PBEsol gives orthorhombic TaTiV$_2$N$_4$ (space group Pmm2) a lowest zone-center optical phonon frequency (negative if imaginary) of 207.3 cm^-1, an electron-phonon coupling constant λ of 0.291 and a 300 K electron mean free path of 4.489 nm.

HSE12s gives cubic Hf$_3$TaCN$_3$ (space group Pm$\bar{3}$m) (lattice parameters set to Hf$_3$ZrCN$_3$ values) a calculated band-gap energy of 0.00 eV.

r²SCAN predicts that Na2ZnSiS2Se2 (space group Fmm2) (+2.4% biaxial strain in the (010) plane, other dimensions held) has a low-frequency dielectric constant of 7.9.

vdW-DF2 predicts that Nb8AlGaGe2 (space group P422) has an E$_{form}$ of -0.18 eV atom⁻¹.

Measurements on unstrained V3Au (A15, Pm-3n) find a band gap of 0 eV (a metal, no gap). HSE06 gives A15 V3Au (space group Pm-3n) (+0.8% biaxial strain in the (110) plane) a calculated band-gap energy of 0.00 eV.

r²SCAN predicts that tetragonal LaPt$_5$Al$_2$ (space group I4/mmm) has an elastic stiffness constant C$_{33}$ of 214.9 GPa, an elastic stiffness constant C$_{44}$ of 46.35 GPa, a VRH Poisson's ratio of 0.376, a longitudinal wave speed c$_L$ in a polycrystal of 3.933 km/s, a v$_t$ (polycrystal) of 1.753 km/s and an elastic Debye temperature θ$_D$ of 230.6 K.

PBEsol gives rhombohedral Be$_2$Cd$_2$S$_3$Te (space group R3m) a calculated minimum direct band gap of 1.059 eV.

Measurements on SiO2 (low-quartz, P3121) find a formation enthalpy of -910.6 kJ/mol (298 K). LDA predicts that orthorhombic silica (space group C222$_1$) has an E$_{form}$ of -3.14 eV atom⁻¹.

LDA gives Ba2SrCu6Ga3 (space group C2/m) (remark: doubtful: it includes the strain energy of another functional's geometry) a mixing enthalpy with respect to R$\bar{3}$m BaCu$_2$Ga and R$\bar{3}$m SrCu$_2$Ga of 3.056 meV per atom.

r²SCAN predicts that monoclinic Mg$_3$ZnS$_2$SeTe (space group Pm) has a mean bond length at the Zn site for 4-fold coordination of 2.484 Å and a mean bond length at the Mg site for 4-fold coordination of 2.560 Å.

HSE06 gives monoclinic AuGeTe$_4$ (space group C2/m) (+1.2% biaxial strain parallel to (010)) a D(E) averaged from about 0.2 eV below to about 0.2 eV above E$_F$ of 0.359 states/eV per atom, a strain energy per atom of 1.316 meV per atom and an average in-plane stress (σ$_{xx}$ + σ$_{yy}$)/2 (tensile > 0) of 0.607 GPa.

PBEsol predicts that cubic LiTeF$_6$ (space group Fm$\bar{3}$m) has an E$_{form}$ of -2.21 eV atom⁻¹.

MACE-MPA-0 (machine-learned potential) predicts that triclinic GdSc$_5$TeO$_{12}$ (space group P1) has an E$_{form}$ of -3.20 eV atom⁻¹.

r²SCAN gives Na2Al2S3Te (space group C2) a low-frequency dielectric constant of 7.6.

mTASK gives orthorhombic ZnCd$_3$Se$_2$Te$_2$ (space group Cmm2) a calculated band-gap energy of 1.98 eV.

r²SCAN gives rhombohedral Ga$_2$Al$_2$PAs$_3$ (space group R3m) (lattice parameters set to In$_2$Al$_2$PAs$_3$ values) (remark: without LO-TO splitting) an ω$_{max}$(Γ) of 339 cm^-1.